{"formula": "ordered In0.75Ga0.25N", "sg": "Cm", "case": "neutral In vacancy (V_In), Wyckoff position 2a at (0.24, 0, 0.91), In-rich limit", "xc": "r2SCAN meta-GGA", "formation enthalpy [eV]": 4.57}
{"formula": "η-Ti3NiAl2N", "case": "neutral Ni vacancy (V_Ni), Ni-rich chemical potentials", "xc": "r2SCAN meta-GGA", "formation enthalpy [eV]": 3.16}
{"formula": "NiPdSi2", "sg": "P21/m", "case": "neutral Si vacancy (V_Si), 2e (0.16, 0.25, 0.92), Si-rich environment", "xc": "r2SCAN meta-GGA", "formation enthalpy [eV]": 1.07}
{"formula": "cubic perovskite BaZrO3", "case": "neutral O vacancy (V_O), O-rich chemical potentials", "xc": "r2SCAN meta-GGA", "formation enthalpy [eV]": 7.01}
{"formula": "Ca2Cu2Ag", "sg": "C2/c", "case": "neutral Ag vacancy (V_Ag), Ag-rich chemical potentials", "xc": "r2SCAN meta-GGA", "remark": "ends as Cu on Ag's site beside a vacancy of Cu", "formation enthalpy [eV]": 0.86}
{"formula": "Nb2Te3", "sg": "C2/m", "case": "neutral Te vacancy (V_Te), 4i site at (0.38, 0, 0.85), Te-rich conditions", "xc": "r2SCAN+rVV10", "formation enthalpy [eV]": 2.27}
{"formula": "BaMgRhIn3", "sg": "Pmma", "case": "neutral Mg vacancy (V_Mg), Mg-rich chemical potentials", "xc": "r2SCAN meta-GGA", "formation enthalpy [eV]": 1.84}
{"formula": "CaZr4(PO4)6", "sg": "R-3", "case": "neutral P vacancy, P-rich", "xc": "r2SCAN meta-GGA", "formation enthalpy [eV]": 12.99}
{"formula": "Na2Th(PO4)2", "sg": "C2/c", "case": "neutral Na vacancy (V_Na), 8f site at (0.11, 0.19, 0.46), Na-rich conditions", "xc": "r2SCAN meta-GGA", "formation enthalpy [eV]": 5.00}
{"formula": "ThMoB4", "sg": "Cmmm", "case": "neutral Mo vacancy, Mo-rich", "xc": "r2SCAN meta-GGA", "formation enthalpy [eV]": 2.30}
{"formula": "stannite Cu2HgSnSe4", "sg": "I-42m", "case": "neutral Hg vacancy, Hg-rich", "xc": "r2SCAN meta-GGA", "formation enthalpy [eV]": 0.88}
{"formula": "RbUO2(NO3)3", "sg": "R-3c", "case": "neutral O vacancy (V_O), 18e (0.44, 0, 0.25), O-rich environment", "xc": "r2SCAN meta-GGA", "formation enthalpy [eV]": 1.26}